Calculated properties

Crystal  Case  Functional  Remark  Result
2H-AlN  aluminum-site sodium (Na_Al), charge +1, spin 3/2, about C3v symmetry, nucleus: Na with 4 N at 2.19 to 2.22 Å, part of the defect, 2.19 Å from the atom with the most spin  r²SCAN on HSE06 geometries  -  ²³Na quadrupolar coupling constant CQ -1.51 MHz; integrated spin magnetization in the atom's Voronoi volume 0.077 electrons
AlSb (F-43m) at 6.25% Si occupancy of the Sb site (1.1×10²¹ Si atoms per cm³)  periodic doping, neutral charge state, lattice vectors held at pristine r2SCAN+rVV10 values, SOC off  TASK on r²SCAN geometries  not checked against measurements  position of the L conduction-band minimum relative to Ec before doping 0.373 eV; doping-induced change in the conduction valley offset EL − Ec 0.006 eV; Γ-valley offset from the conduction band edge in the undoped material 0.956 eV; doping-induced change in the conduction valley offset EΓ − Ec 0.008 eV
baddeleyite-type HfO2  indium–hydrogen defect pair (In_Hf–H_i), μ_tot(q = +1) = 1 μB, μ_tot(q = 0) = 0 μB  DD-r²SCAN  such values missed their lab check  Eem for electron capture at q = +1 (vertical, if radiative) 4.19 eV
gaseous C20H44Cl2N4Si2 (SMILES CC(C)(C)N1CCN(C(C)(C)C)[Si]1(Cl)[Si]1(Cl)N(C(C)(C)C)CCN1C(C)(C)C)  derived from the crystal (space group P21/c, 4 formula units per primitive cell)  rev-vdW-DF2  -  dipole moment μ 2.14 D; d_avg(Si–Cl) 2.128 Å; d_avg(Si–N) 1.733 Å; mean Si-Si bond length 2.417 Å